Computed values

formula & case & method & remark & quadrupole coupling C_Q of ¹⁷O [MHz] \\
\hline
amorphous InGaZnO4 of low density (5.53 g/cm³) & O atom (bonded to 1 In, 1 Ga and 2 Zn; 3.29 Å from the defect) at interstitial H (charge +1; as a hydroxyl; nearest metals Zn at 2.3 Å, Ga at 2.4 Å, Zn at 2.8 Å, Zn at 2.9 Å and Zn at 3.1 Å) & HSE06 on r2SCAN geometries & such values missed their lab check; a learned potential made the glass; the sign means little, as η is near 1 & 2.81 \\